Compound & System & Method & Remark & Result \\
\hline
the reaction CH3OH* → CH2OH* + H* on Mo(110) precovered with 7.1 F per nm² & 1.12 nm² cell & harmonic transition-state theory on r²SCAN+rVV10//rev-vdW-DF2 & the same calculation in rev-vdW-DF2 missed its lab check on clean surfaces' barriers; the barrier may be too high, as the path starts above the reactants' lowest state; the layer rearranges into a higher form than its reference, and a lower one may exist & log10 of the forward rate constant in s⁻¹ at 200 °C 3.4; log10 of the forward rate constant in s⁻¹ at 300 °C 5.0; log10 of the forward rate constant in s⁻¹ at 400 °C 6.2 \\
the reaction CH3OH* → CH2OH* + H* on Co/Si-terminated CoSi2(110) & - & harmonic transition-state theory on RPBE//rev-vdW-DF2 & - & log10 of the forward rate constant in s⁻¹ at 200 °C -1.5; log10 of the forward rate constant in s⁻¹ at 300 °C 0.8; log10 of the forward rate constant in s⁻¹ at 400 °C 2.5; lg(k$_{rev}$/s⁻¹) at 300 °C, site-normalised, unit coverages 4.0; base-10 logarithm of the reactive sticking coefficient at 300 °C -14.3 \\
HCHO(a) → CH$_{2}$(a) + O(a) on the Si-terminated (10-12) face of NbSi$_{2}$ & - & harmonic transition-state theory on RPBE//rev-vdW-DF2 & the surface itself rearranges & log10 of the forward rate constant in s⁻¹ at 200 °C 4.4; log10 of the forward rate constant in s⁻¹ at 300 °C 6.0; log10 of the forward rate constant in s⁻¹ at 400 °C 7.1; lg(k$_{rev}$/s⁻¹) at 300 °C, site-normalised, unit coverages -6.5; base-10 logarithm of the reactive sticking coefficient at 300 °C -2.7 \\
the reaction CH2OH* → CH2* + OH* on Al/Ni-terminated NiAl(110) & - & harmonic transition-state theory on optB88-vdW//rev-vdW-DF2 & the same calculation in rev-vdW-DF2 missed its lab check on barriers & log10 of the forward rate constant in s⁻¹ at 200 °C 9.1; log10 of the forward rate constant in s⁻¹ at 300 °C 9.9; log10 of the forward rate constant in s⁻¹ at 400 °C 10.4; lg(k$_{rev}$/s⁻¹) at 300 °C, site-normalised, unit coverages 3.3 \\
dissociation of adsorbed Sc(C$_{2}$H$_{5}$)I$_{2}$ into adsorbed Sc(C$_{2}$H$_{4}$)I$_{2}$ and H on the Al/Sc-terminated Al$_{3}$Sc(111) surface & - & harmonic transition-state theory on r²SCAN+rVV10//rev-vdW-DF2 & the same calculation in rev-vdW-DF2 missed its lab check on barriers; the barrier may be too low, as DFT didn't follow the whole path & log10 of the forward rate constant in s⁻¹ at 200 °C 5.5; log10 of the forward rate constant in s⁻¹ at 300 °C 6.8; log10 of the forward rate constant in s⁻¹ at 400 °C 7.8; lg(k$_{rev}$/s⁻¹) at 300 °C, site-normalised, unit coverages 7.2 \\
the reaction Ru(EtCp)(dmpd)* → Ru(dmpd)* + (EtCp)* on Ru(0001) precovered with 10.1 H per nm² & 1.59 nm² cell, dmpd: 2,4-dimethylpentadienyl & harmonic transition-state theory on optB88-vdW//rev-vdW-DF2 & the same calculation in rev-vdW-DF2 missed its lab check on clean surfaces' barriers; the layer rearranges into a higher form than its reference, and a lower one may exist; the search may have missed a lower arrangement of the layer; DFT didn't follow the whole path; the saddle is mainly another motion than the bond's breaking; may be too fast, as any rise to the separated fragments isn't counted & log10 of the forward rate constant in s⁻¹ at 200 °C -4.3; log10 of the forward rate constant in s⁻¹ at 300 °C -1.3; log10 of the forward rate constant in s⁻¹ at 400 °C 0.8 \\
dissociation of adsorbed TiH(NH$_{2}$)Cl into adsorbed Ti(NH$_{2}$)Cl and H on the N/Ti-terminated TiN(100) surface & - & harmonic transition-state theory on r²SCAN+rVV10//rev-vdW-DF2 & the same calculation in rev-vdW-DF2 missed its lab check on barriers & log10 of the forward rate constant in s⁻¹ at 200 °C 0.7; log10 of the forward rate constant in s⁻¹ at 300 °C 2.9; log10 of the forward rate constant in s⁻¹ at 400 °C 4.5; lg(k$_{rev}$/s⁻¹) at 300 °C, site-normalised, unit coverages 9.4 \\
c-[CCCH$_{2}$CH$_{2}$CCCH$_{2}$CH]* + O* → c-[CCCH$_{2}$CHCCCHCH$_{2}$]* + OH* on Ir(211) & - & harmonic transition-state theory on rev-vdW-DF2 & this method missed its lab check on barriers & log₁₀(k$_{1}$/s⁻¹), forward step, per site with θ = 1 for each adsorbed reactant, T = 200 °C -3.1; log₁₀(k$_{1}$/s⁻¹), forward step, per site with θ = 1 for each adsorbed reactant, T = 300 °C -0.2; log₁₀(k$_{1}$/s⁻¹), forward step, per site with θ = 1 for each adsorbed reactant, T = 400 °C 1.8; lg(k$_{rev}$/s⁻¹) at 300 °C, site-normalised, unit coverages 0.1 \\
CH$_{3}$C(O)CHC(CH$_{2}$)O(a) → CH$_{3}$C(O)CHCCH$_{2}$(a) + O(a) on the Si-terminated (111) face of NiSi$_{2}$ & - & harmonic transition-state theory on rev-vdW-DF2 & this method missed its lab check on barriers; the surface itself rearranges & log10 of the forward rate constant in s⁻¹ at 200 °C 6.1; log10 of the forward rate constant in s⁻¹ at 300 °C 7.2; log10 of the forward rate constant in s⁻¹ at 400 °C 8.0; lg(k$_{rev}$/s⁻¹) at 300 °C, site-normalised, unit coverages 7.2 \\
the reaction SiCl3OCH(CH2N(CH3)2)(CH3)* → dmap* + SiCl3* on Ni-terminated δ-Ni2Si(100) (axes b < a < c) & dmap: 1-dimethylamino-2-propoxide & harmonic transition-state theory on optB88-vdW//rev-vdW-DF2 & the same calculation in rev-vdW-DF2 missed its lab check on barriers; it probably has a faster way to split; DFT didn't follow the whole path & log10 of the forward rate constant in s⁻¹ at 200 °C 2.7; log10 of the forward rate constant in s⁻¹ at 300 °C 4.4; log10 of the forward rate constant in s⁻¹ at 400 °C 5.6; lg(k$_{rev}$/s⁻¹) at 300 °C, site-normalised, unit coverages -1.2; base-10 logarithm of the reactive sticking coefficient at 300 °C 0.0 \\
breakdown of CCC already adsorbed on Si-terminated TaSi$_{2}$(10-12) into C2* and adsorbed C & - & harmonic transition-state theory on rev-vdW-DF2 & this method missed its lab check on barriers; the surface itself rearranges & log10 of the forward rate constant in s⁻¹ at 200 °C -6.8; log10 of the forward rate constant in s⁻¹ at 300 °C -3.4; log10 of the forward rate constant in s⁻¹ at 400 °C -0.9; lg(k$_{rev}$/s⁻¹) at 300 °C, site-normalised, unit coverages 3.9 \\
decomposition of SiH$_{2}$F$_{2}$* into SiH$_{2}$F* and F* over the Mo/Si-terminated (110) facet of MoSi$_{2}$ in its tetragonal phase & - & harmonic transition-state theory on r²SCAN+rVV10//rev-vdW-DF2 & the same calculation in rev-vdW-DF2 missed its lab check on barriers; it probably has a faster way to split & log10 of the forward rate constant in s⁻¹ at 200 °C 2.8; log10 of the forward rate constant in s⁻¹ at 300 °C 4.6; log10 of the forward rate constant in s⁻¹ at 400 °C 5.9; lg(k$_{rev}$/s⁻¹) at 300 °C, site-normalised, unit coverages 9.9; base-10 logarithm of the reactive sticking coefficient at 300 °C -0.1 \\